[DD-RSH-CAM] stibnite antimony(III) sulfide, interstitial Mg atom: distance from the Mg atom to its nearest neighbour, S (charge +2) = 2.35 Å, distance from the Mg atom to its nearest neighbour, S (charge 0) = 2.35 Å